Relaxed structures from a DFT study of Zr on Si's site near the interface of orthorhombic Hf0.5Zr0.5O2(100) on amorphous SiO2

They can include metastable forms and reference structures, such as a clean host or a free molecule. Learned potentials proposed many of the starting structures, and made any amorphous part.

A periodic cell (Hf25O174Si36Zr26, charge -1, net moment 1 μB), relaxed in HSE06:
261
Lattice="11.3069 0 0 0.0483 11.343 0 0 0 25.8547" pbc="T T T"
O 2.89 5.972 0.086
O 9.702 7.947 0.076
O 11.222 10.218 0.093
O 6.77 1.002 0.224
O 9.334 1.842 0.248
O 4.957 7.612 0.232
O 0.388 6.784 0.29
O 7.291 8.792 0.278
O 4.899 4.08 0.366
O 2.476 10.905 0.38
Zr 9.148 4.088 0.918
Zr 2.414 1.816 0.971
Hf 1.124 4.992 0.994
Hf 3.578 9.272 1.06
Zr 11.283 8.553 1.246
Zr 4.638 5.777 1.266
Zr 6.857 10.604 1.339
Hf 5.922 2.755 1.369
Hf 10.472 0.596 1.452
Hf 8.214 7.314 1.468
O 4.243 1.595 1.795
O 10.966 3.646 1.81
O 6.582 6.152 1.799
O 8.825 10.762 1.774
O 1.875 8.444 1.88
O 7.686 3.295 2.426
O 5.27 10.08 2.409
O 0.944 1.067 2.471
O 2.039 3.368 2.474
O 9.016 5.496 2.494
O 3.126 5.569 2.581
O 9.882 7.928 2.615
O 4.165 7.887 2.669
O 11.039 10.217 2.721
O 6.474 0.993 2.784
O 5.254 4.076 2.944
O 0.68 6.173 2.917
O 7.452 8.848 2.905
O 3.008 10.739 3.05
O 9.803 1.631 3.112
Zr 4.586 0.492 3.618
Zr 0.261 2.84 3.616
Zr 7.108 5.161 3.607
Zr 2.422 7.321 3.605
Zr 9.267 9.711 3.727
Hf 7.95 1.83 4.023
Hf 3.444 4.076 3.986
Hf 10.268 6.304 4.015
Hf 5.655 8.578 3.969
Hf 1.261 10.88 3.999
O 3.539 1.996 4.478
O 10.384 4.239 4.529
O 5.804 6.55 4.49
O 1.273 8.793 4.516
O 8.145 11.123 4.57
O 0.534 1.281 5.04
O 5.095 10.342 5.045
O 7.326 3.563 5.073
O 2.781 5.81 5.08
O 9.582 8.111 5.078
O 1.705 3.549 5.239
O 8.533 5.808 5.255
O 3.942 8.092 5.274
O 10.744 10.377 5.306
O 6.231 1.29 5.369
O 4.704 4.26 5.702
O 0.217 6.547 5.696
O 7.002 8.826 5.661
O 2.508 11.097 5.719
O 9.214 2.027 5.751
Zr 4.613 6.337 6.247
Zr 2.339 1.805 6.281
Zr 9.13 4.069 6.291
Zr 0.094 8.624 6.268
Zr 6.891 10.885 6.288
Hf 10.385 0.638 6.619
Hf 5.885 2.892 6.642
Hf 1.383 5.139 6.626
Hf 8.156 7.424 6.581
Hf 3.676 9.684 6.614
O 6.46 6.253 7.104
O 4.165 1.75 7.191
O 10.97 4.015 7.184
O 1.927 8.602 7.174
O 8.699 10.857 7.214
O 0.847 1.143 7.598
O 7.645 3.442 7.701
O 3.153 5.676 7.658
O 9.92 7.965 7.651
O 5.441 10.235 7.678
O 2.004 3.414 7.929
O 8.816 5.7 7.86
O 4.291 7.989 7.869
O 11.051 10.225 7.875
O 6.534 1.17 8.017
O 0.781 6.312 8.329
O 7.556 8.581 8.317
O 9.787 1.819 8.417
O 5.278 4.003 8.399
O 3.094 10.841 8.351
Zr 0.191 2.92 8.939
Zr 6.994 5.216 8.891
Zr 2.519 7.426 8.857
Zr 9.253 9.741 8.908
Zr 4.757 0.631 8.959
Hf 1.253 10.863 9.148
Hf 10.248 6.447 9.192
Hf 3.472 4.044 9.301
Hf 5.748 8.688 9.264
Hf 7.949 1.948 9.351
O 5.742 6.607 9.677
O 1.353 8.822 9.786
O 3.539 1.997 9.877
O 10.4 4.424 9.882
O 8.391 11.312 9.998
O 0.624 1.246 10.098
O 2.776 5.81 10.23
O 9.667 8.172 10.242
O 7.376 3.714 10.334
O 5.085 10.412 10.293
O 8.459 5.998 10.404
O 10.793 10.37 10.425
O 3.9 8.133 10.521
O 1.638 3.555 10.612
O 6.207 1.435 10.679
O 7.085 9.002 10.896
O 0.173 6.684 11.022
O 2.396 10.992 11.045
O 4.656 4.236 11.091
O 9.204 2.245 11.152
Zr 4.513 6.329 11.431
Zr 2.231 1.663 11.452
Zr 9.013 4.284 11.495
Zr 0.212 8.735 11.529
Hf 10.045 0.461 11.66
Zr 6.825 11.028 11.711
Hf 1.254 5.27 11.829
Hf 8.256 7.587 11.803
Hf 3.608 9.612 11.979
O 6.432 6.406 12.125
Hf 5.751 2.894 12.327
O 10.892 4.04 12.506
O 0.347 1.522 12.591
O 1.9 8.723 12.632
O 8.527 11.183 12.622
O 3.776 1.359 12.716
O 3.015 5.85 12.803
O 9.874 8.28 12.851
O 5.281 10.37 12.918
O 8.779 5.811 12.996
O 10.96 10.421 13.023
O 4.653 7.78 13.088
O 7.39 3.827 13.221
O 6.092 1.159 13.3
O 1.913 3.338 13.286
Si 0.303 2.91 13.387
Si 6.127 7.285 13.522
O 7.308 8.329 13.49
O 0.823 6.007 13.712
Si 4.611 0.345 13.792
O 4.562 3.601 13.767
Si 10.207 9.372 14.034
O 3.234 10.595 13.95
Si 7.775 5.171 14.127
Si 2.302 6.186 14.294
Si 3.132 3.568 14.458
O 6.473 6.081 14.586
O 11.009 2.723 14.819
O 0.128 8.808 14.895
Zr 2.016 9.284 14.938
O 2.745 7.495 15.087
O 9.044 9.663 15.125
O 2.761 4.931 15.214
O 4.723 0.676 15.435
O 2.839 2.364 15.495
O 8.628 4.994 15.49
O 0.254 0.349 15.977
Si 11.011 1.848 16.169
Si 4.08 1.819 16.387
O 9.392 7.388 16.445
O 9.46 1.708 16.568
O 5.035 3.132 16.593
Si 9.105 8.982 16.61
Si 9.328 5.801 16.721
O 1.734 9.804 16.853
O 10.745 5.087 17.054
O 0.521 2.727 17.249
Si 0.395 10.601 17.219
O 7.679 9.169 17.415
O 10.326 9.724 17.39
O 7.453 3.027 17.473
Si 5.986 3.55 17.825
O 3.608 1.407 17.896
Si 8.726 2.18 17.918
Si 11.071 3.878 18.098
O 8.557 5.565 18.104
O 6.027 5.132 18.191
O 0.413 0.202 18.551
O 8.297 0.866 18.727
O 9.758 3.138 18.725
Si 6.997 8.909 18.884
Si 7.276 5.801 19.018
O 5.489 2.72 19.114
O 5.39 9.044 19.189
O 0.674 4.381 19.303
O 7.252 7.376 19.275
Si 4.168 1.836 19.375
O 1.286 6.925 19.677
O 0.72 9.46 19.895
O 7.693 9.941 19.906
Si 0.222 10.971 20.043
Si 8.479 11.332 20.068
O 4.601 0.508 20.155
O 3.234 2.663 20.426
O 7.425 5.058 20.436
Si 1.156 5.466 20.365
O 9.987 10.988 20.437
Si 1.535 8.265 20.55
O 3.096 8.666 20.53
Si 4.694 8.782 20.652
O 2.613 5.107 20.927
O 0.938 0.457 21.177
O 7.862 0.881 21.255
O 5.046 4.35 21.26
O 5.269 7.451 21.368
Si 3.527 3.909 21.46
O 0.163 5.568 21.642
Si 4.632 0.154 21.739
Si 6.558 4.603 21.721
O 5.073 9.943 21.72
O 0.886 8.039 22.02
O 7.201 3.244 22.28
O 3.206 0.371 22.398
Si 7.171 1.651 22.457
Si 1.643 0.635 22.606
O 5.664 1.086 22.557
Si 0.405 6.688 22.803
O 6.517 5.752 22.857
Si 5.506 7.017 22.912
O 3.305 3.673 23.048
O 1.359 2.112 23.196
O 4.115 6.684 23.633
O 10.383 6.776 23.701
O 1.191 10.891 23.705
O 8.026 1.351 23.796
O 1.633 6.326 23.761
O 6.212 8.202 23.771
Si 2.477 2.834 24.168
Si 2.847 6.959 24.636
O 3.294 1.718 24.976
O 2.711 8.479 25.151
Si 7.925 1.845 25.311
Si 10.201 6.434 25.295
Si 5.915 8.637 25.283
Si 1.151 11.056 25.298
O 1.864 3.559 25.531
O 10.718 4.804 25.547
O 7.442 3.349 25.655
O 5.249 10.063 25.664
O 0.605 1.183 25.804
O 8.652 5.869 25.8

A periodic cell (Hf50O348Si73Zr51), relaxed in HSE06:
522
Lattice="11.3553 11.343 0 -11.2586 11.343 0 0 0 25.8547" pbc="T T T"
O -1.607 7.984 0.034
O -1.57 19.315 0.018
O 2.891 6.008 0.113
O -0.095 10.248 0.075
O -0.058 21.593 0.058
O -6.356 7.65 0.246
O 4.966 7.658 0.241
O -4.513 12.401 0.181
O 6.798 12.415 0.189
O 2.923 17.34 0.171
O 0.371 6.795 0.306
O -4.038 8.841 0.256
O 7.279 8.855 0.279
O -1.945 13.219 0.284
O 9.368 13.227 0.276
O 0.392 18.115 0.319
O -8.854 10.921 0.376
O 2.46 10.933 0.382
O -6.355 15.478 0.406
O 4.954 15.478 0.408
Zr -2.178 4.127 0.951
Hf 1.115 4.994 0.971
Zr -8.847 13.173 0.962
Zr 2.467 13.174 0.961
Zr -2.142 15.455 0.961
Hf 1.141 16.311 0.965
Hf -7.748 9.294 1.068
Hf 3.569 9.308 1.071
Zr -0.007 8.586 1.223
Zr 0.038 19.927 1.202
Zr 4.644 5.846 1.284
Zr -4.469 10.683 1.288
Zr 6.839 10.698 1.294
Zr 4.699 17.182 1.3
Hf -3.076 7.395 1.406
Hf -0.795 11.942 1.449
Hf 10.512 11.942 1.441
Hf -5.346 14.124 1.365
Hf 5.967 14.128 1.369
Hf -3.03 18.734 1.409
O -0.384 3.722 1.848
O -2.513 10.743 1.76
O 8.794 10.751 1.761
O -7.016 12.959 1.79
O 4.296 12.958 1.791
O -4.713 6.203 1.871
O 1.871 8.465 1.893
O -0.346 15.044 1.852
O -4.672 17.545 1.873
O 1.908 19.798 1.894
O -5.983 10.088 2.413
O 5.327 10.088 2.417
O -3.575 14.666 2.435
O 2.069 14.748 2.447
O 7.746 14.669 2.429
O 0.932 1.086 2.462
O 2.018 3.394 2.46
O 0.984 12.43 2.467
O -2.414 5.611 2.593
O 3.174 5.579 2.616
O -1.403 7.929 2.575
O -2.371 16.949 2.591
O -1.348 19.268 2.562
O -7.151 7.922 2.671
O 4.162 7.911 2.667
O -0.278 10.229 2.71
O 3.261 16.93 2.663
O -0.226 21.57 2.694
O -4.783 12.363 2.754
O 6.526 12.368 2.757
O 0.701 6.171 2.929
O 0.761 17.489 2.933
O -3.816 8.696 2.962
O 7.495 8.686 2.971
O -8.288 10.745 3.027
O 3.022 10.744 3.029
O -5.97 15.397 2.998
O 5.35 15.391 3.002
O -1.507 1.636 3.102
O -1.465 12.972 3.108
Zr 0.258 2.847 3.62
Zr 2.428 7.33 3.619
Zr -6.663 11.85 3.62
Zr 4.643 11.852 3.622
Zr 0.313 14.188 3.623
Zr 2.475 18.668 3.621
Zr -4.241 5.116 3.654
Zr -2.038 9.692 3.735
Zr 9.273 9.693 3.727
Zr -4.2 16.46 3.65
Hf 3.432 4.079 4.006
Hf -0.999 6.304 4.026
Hf -5.649 8.592 3.969
Hf 5.656 8.593 3.969
Hf -10.045 10.881 3.985
Hf 1.264 10.882 3.993
Hf -3.306 13.154 4.025
Hf 8.007 13.159 4.023
Hf 3.485 15.424 4.019
Hf -0.946 17.64 4.016
O -0.938 4.254 4.531
O -5.458 6.539 4.474
O 5.841 6.54 4.474
O 1.272 8.797 4.517
O -3.187 11.107 4.541
O 8.12 11.107 4.535
O -7.733 13.339 4.471
O 3.574 13.339 4.468
O -0.905 15.589 4.52
O 1.321 20.144 4.507
O 0.526 1.283 5.031
O -6.225 10.345 5.031
O 5.078 10.348 5.04
O 0.57 12.625 5.031
O 7.362 14.904 5.048
O 2.769 5.812 5.095
O -1.72 8.095 5.067
O -3.95 14.904 5.055
O 2.819 17.162 5.121
O -1.672 19.437 5.052
O 1.694 3.549 5.24
O -2.817 5.825 5.231
O 1.743 14.895 5.227
O -2.775 17.168 5.214
O -7.337 8.078 5.273
O 3.955 8.081 5.271
O -0.574 10.375 5.294
O 6.27 12.636 5.348
O -0.527 21.723 5.275
O -5.046 12.634 5.353
O 0.21 6.544 5.714
O -4.316 8.827 5.67
O 6.984 8.832 5.665
O -8.809 11.098 5.71
O 2.496 11.095 5.707
O 9.249 13.379 5.744
O -6.557 15.61 5.704
O 4.752 15.613 5.707
O 0.253 17.884 5.705
O -2.071 13.371 5.752
Zr -2.186 4.085 6.304
Zr 4.586 6.341 6.277
Zr 0.084 8.632 6.282
Zr -4.433 10.886 6.296
Zr 6.871 10.89 6.29
Zr -8.937 13.142 6.286
Zr 2.371 13.146 6.286
Zr -2.14 15.426 6.291
Zr 4.647 17.688 6.285
Zr 0.143 19.975 6.269
Hf 1.369 5.135 6.65
Hf -3.168 7.43 6.604
Hf -7.641 9.682 6.613
Hf 3.662 9.685 6.621
Hf -0.89 11.978 6.621
Hf 10.429 11.984 6.611
Hf -3.12 18.772 6.577
Hf -5.393 14.226 6.66
Hf 5.914 14.224 6.659
Hf 1.431 16.486 6.651
O -4.859 6.255 7.108
O -4.821 17.598 7.104
O 1.987 19.922 7.133
O -0.353 4.005 7.191
O 1.917 8.596 7.169
O -2.618 10.842 7.197
O 8.689 10.867 7.182
O -7.116 13.108 7.201
O 4.2 13.087 7.177
O -0.304 15.349 7.156
O 0.838 1.143 7.599
O 0.885 12.485 7.587
O -1.353 19.31 7.629
O 3.143 5.671 7.661
O -1.396 7.965 7.654
O -5.884 10.239 7.655
O 5.425 10.241 7.673
O -3.625 14.789 7.711
O 7.682 14.784 7.685
O 3.212 17.021 7.69
O -2.473 17.044 7.825
O -0.213 21.572 7.824
O 1.988 3.405 7.946
O -2.503 5.7 7.862
O -7.02 7.992 7.871
O 4.274 7.987 7.867
O -0.266 10.225 7.87
O 2.046 14.762 7.919
O -4.725 12.513 7.995
O 6.563 12.516 7.999
O 0.766 6.307 8.337
O -3.766 8.577 8.332
O 7.539 8.588 8.3
O 3.077 10.843 8.345
O 0.826 17.631 8.33
O -1.525 1.801 8.417
O -8.221 10.834 8.364
O -1.479 13.132 8.405
O -6.001 15.33 8.406
O 5.313 15.332 8.404
Zr -4.339 5.217 8.912
Zr 2.5 7.426 8.869
Zr -2.068 9.737 8.913
Zr 9.239 9.753 8.881
Zr 0.234 14.256 8.928
Zr -4.293 16.568 8.895
Zr 2.571 18.787 8.883
Zr 0.183 2.901 8.966
Zr -6.499 11.977 8.962
Zr 4.79 11.985 8.969
Hf -10.07 10.834 9.141
Hf -1.073 6.443 9.213
Hf 1.24 10.866 9.155
Hf -1.031 17.776 9.162
Hf 3.442 4.018 9.338
Hf -5.59 8.698 9.296
Hf 5.742 8.702 9.265
Hf 7.983 13.282 9.348
Hf 3.506 15.409 9.33
Hf -3.308 13.285 9.353
O 1.289 20.129 9.649
O -5.592 6.595 9.689
O 5.734 6.628 9.666
O 1.327 8.822 9.783
O -0.938 15.717 9.804
O -0.905 4.42 9.898
O 3.566 13.355 9.87
O -2.939 11.305 9.989
O 8.326 11.295 9.965
O -7.698 13.304 9.996
O 0.639 1.219 10.111
O 0.675 12.601 10.084
O 2.761 5.8 10.22
O -6.12 10.468 10.245
O -1.634 19.515 10.212
O -1.659 8.171 10.253
O 5.068 10.422 10.288
O 7.415 15.051 10.329
O 2.798 17.192 10.261
O -2.862 5.989 10.414
O -0.532 10.381 10.428
O -3.937 15.065 10.398
O -2.825 17.335 10.38
O -0.521 21.727 10.351
O 3.876 8.151 10.514
O 1.637 3.521 10.635
O -7.385 8.192 10.551
O -5.032 12.799 10.646
O 1.665 14.93 10.606
O 6.23 12.783 10.66
O -4.244 8.987 10.924
O 7.05 8.986 10.904
O 0.16 6.678 11.04
O 2.38 11.002 11.04
O -6.563 15.64 11.038
O 0.065 17.918 10.99
O -2.11 2.225 11.129
O -9.012 10.856 11.115
O -2.084 13.59 11.148
O 4.676 15.599 11.095
Zr 4.5 6.37 11.42
Zr 0.19 20.023 11.434
Zr -2.311 4.266 11.505
Zr 0.191 8.736 11.539
Zr -9.065 12.895 11.518
Zr 2.26 13.024 11.454
Zr -2.2 15.651 11.483
Zr 4.517 17.717 11.463
Zr -4.563 10.976 11.698
Zr 6.812 11.031 11.703
Hf -1.269 11.793 11.672
Hf 10.089 11.78 11.651
Hf 1.228 5.239 11.839
Hf -3.068 7.575 11.828
Hf -3.006 18.927 11.808
Hf 1.296 16.657 11.852
Hf 3.584 9.635 11.981
O -4.915 6.431 12.144
Hf -5.325 14.393 12.118
O -4.833 17.721 12.126
Hf -7.941 9.489 12.306
Hf 5.771 14.24 12.327
O 1.878 19.578 12.272
O -0.446 4.015 12.537
O -0.365 15.367 12.477
O 0.293 1.504 12.612
O 1.885 8.729 12.626
O -2.858 11.175 12.601
O 8.527 11.156 12.601
O 0.372 12.859 12.575
O 3.823 12.694 12.695
O 3.003 5.851 12.76
O -1.442 8.26 12.868
O 5.273 10.364 12.914
O 3.059 17.177 12.874
O -1.358 19.561 12.863
O -0.253 21.685 12.926
O -2.553 5.804 12.994
O -0.403 10.421 13.024
O -7.792 12.376 12.988
O -2.455 17.173 12.981
O 4.658 7.763 13.096
O -6.148 10.42 13.079
O -6.693 7.773 13.169
O -5.179 12.628 13.155
O -3.783 15.179 13.221
O 7.422 15.166 13.217
O 1.891 3.3 13.282
O 6.139 12.498 13.28
O 1.957 14.669 13.275
Si 0.28 2.888 13.422
Si 0.347 14.245 13.378
Si 6.132 7.259 13.527
O -4.023 8.335 13.509
O 7.312 8.307 13.496
Si -5.201 7.287 13.559
O -6.717 14.784 13.561
O 0.847 5.932 13.747
O 0.821 17.266 13.745
Si 4.656 11.688 13.785
Si -6.476 11.868 13.794
O 4.596 14.937 13.77
O 3.226 10.591 13.946
Si -0.915 20.653 14.004
Si -3.546 5.161 14.134
Si -1.112 9.357 14.05
Si -3.428 16.529 14.134
O -8.601 9.884 14.158
Si 2.34 6.15 14.281
Si 2.283 17.51 14.338
Si 3.177 3.511 14.377
Si 3.165 14.915 14.463
O -4.843 6.071 14.603
O -4.758 17.397 14.585
O -0.244 14.058 14.814
O 0.353 20.096 14.818
O -0.287 2.687 14.868
O 0.136 8.809 14.887
Zr 2.026 9.264 14.951
O 2.914 4.901 15.136
O 2.745 7.468 15.079
O 9.211 9.62 15.116
O -2.271 9.654 15.14
O 2.798 16.268 15.246
O 2.574 18.826 15.199
Si 1.921 20.312 15.175
O -6.508 12.012 15.422
O 4.773 12.028 15.419
O -2.674 4.991 15.482
O -8.377 13.719 15.492
O 2.869 13.692 15.477
O -2.573 16.351 15.489
O -10.921 11.668 16.004
O 0.313 11.672 15.967
Si -0.281 1.793 16.21
Si -0.227 13.175 16.162
O -1.9 7.382 16.433
Si -7.15 13.175 16.388
Si 4.117 13.167 16.372
O -1.765 18.717 16.458
Si -2.204 8.97 16.626
O 9.522 12.946 16.603
O -1.777 13.041 16.567
O -6.162 14.465 16.565
O 5.039 14.506 16.567
Si -2.045 20.31 16.615
Si -1.975 5.796 16.715
O -9.52 9.592 16.687
Si -1.866 17.132 16.733
O 1.739 9.785 16.858
O -0.572 5.053 17.05
O -0.46 16.403 17.062
Si 0.399 10.588 17.217
O 0.602 14.042 17.243
Si 0.593 21.858 17.154
O 0.496 2.676 17.316
O 7.488 14.416 17.329
O -3.624 9.153 17.439
O 7.791 9.179 17.413
O -0.974 9.71 17.393
O -0.806 21.04 17.385
O -3.765 14.372 17.483
Si -5.232 14.906 17.812
Si 6.031 14.92 17.769
O 3.672 12.743 17.883
O -7.606 12.751 17.89
Si -2.499 13.512 17.923
Si 8.703 13.529 17.863
Si -0.282 3.853 18.114
O -2.749 5.595 18.101
Si -0.144 15.191 18.103
O -2.649 16.901 18.11
O -5.183 16.49 18.168
O 6.079 16.493 18.174
O -10.446 11.327 18.52
O 0.462 11.535 18.546
O -1.624 3.129 18.697
O -2.937 12.196 18.725
O 8.108 12.296 18.702
O -1.46 14.459 18.733
Si -4.332 8.912 18.901
Si 7.103 8.927 18.887
Si -4.034 5.815 19.013
Si -3.939 17.153 19.011
O -5.753 14.097 19.104
O 5.568 14.075 19.063
O -5.946 9.038 19.188
O 5.497 9.087 19.2
O 0.606 4.367 19.332
O -4.078 7.383 19.31
O 7.319 7.386 19.266
Si 4.251 13.188 19.348
O 0.765 15.694 19.31
Si -7.057 13.192 19.371
O 1.288 6.914 19.664
O 1.302 18.259 19.706
O 0.779 9.46 19.894
O 7.845 9.947 19.898
O -3.661 9.964 19.922
Si 0.232 10.952 20.035
Si 8.491 11.418 19.995
Si 0.35 22.304 19.991
Si -2.812 11.32 20.066
O 10.07 11.32 20.118
O 4.695 11.87 20.142
O 0.539 20.721 20.092
O -6.608 11.873 20.159
O -3.87 5.063 20.426
Si 1.137 5.461 20.361
O -1.314 10.911 20.416
O -8.004 14.008 20.418
O 3.307 14.01 20.397
O -3.824 16.42 20.438
Si 1.222 16.787 20.373
Si 1.59 8.252 20.526
O 3.155 8.636 20.465
O -8.286 8.748 20.464
Si -6.68 8.792 20.633
Si 4.748 8.795 20.631
Si 1.538 19.59 20.598
O 2.596 5.096 20.912
O 2.692 16.461 20.923
O -10.256 11.766 21.154
O 0.972 11.805 21.171
O 5.116 15.676 21.24
O -3.317 12.25 21.258
O 7.983 12.199 21.287
O -6.215 15.725 21.253
Si 3.531 3.917 21.446
O -6.167 7.445 21.375
O 5.312 7.469 21.368
Si 3.596 15.247 21.437
O 0.166 5.581 21.653
O -6.279 9.934 21.713
O 5.078 9.957 21.716
Si -6.598 11.503 21.738
Si 4.702 11.515 21.723
Si -4.7 15.964 21.715
Si 6.619 15.954 21.706
O 0.244 16.846 21.668
O 0.967 8.032 22.015
O 1.05 19.287 22.113
O -4.07 14.597 22.269
O 7.275 14.6 22.27
O 3.268 11.741 22.372
O -8.008 11.773 22.416
Si -4.046 13.005 22.443
Si 7.254 13.005 22.442
O 5.747 12.436 22.543
Si -9.581 11.988 22.587
Si 1.702 11.989 22.584
O -5.529 12.386 22.563
O -4.816 5.774 22.833
Si 0.433 6.703 22.799
Si 0.485 17.947 22.84
Si -5.855 7.017 22.906
Si 5.518 7.035 22.914
O -4.743 17.101 22.869
O 3.312 3.685 23.04
O 3.374 15.009 23.029
O 1.363 2.117 23.183
O 1.414 13.462 23.186
O 4.121 6.725 23.643
O -0.904 6.8 23.695
O -10.091 10.906 23.69
O 1.21 10.909 23.697
O 4.141 18.006 23.686
O -0.873 18.073 23.695
O 1.635 6.331 23.792
O -5.144 8.214 23.759
O 6.224 8.223 23.78
O -3.185 12.744 23.793
O 8.102 12.733 23.798
O 1.661 17.566 23.862
Si 2.534 14.186 24.146
Si 2.476 2.848 24.15
Si 2.851 6.983 24.647
Si 2.872 18.28 24.682
O -7.966 13.087 24.981
O 3.348 13.081 24.976
O 2.702 8.5 25.175
O 2.718 19.808 25.179
Si -1.096 6.453 25.282
Si -5.423 8.673 25.264
Si 5.904 8.686 25.274
Si -10.166 11.087 25.276
Si 1.144 11.09 25.284
Si -3.327 13.24 25.297
Si 7.982 13.25 25.296
Si -1.068 17.772 25.289
O 1.856 3.579 25.515
O -0.605 4.815 25.543
O 1.91 14.915 25.508
O -0.575 16.131 25.55
O -6.09 10.098 25.652
O 5.233 10.11 25.655
O -3.813 14.739 25.66
O 7.503 14.752 25.656
O 0.591 1.209 25.798
O -2.647 5.9 25.831
O 0.639 12.554 25.804
O -2.613 17.229 25.841
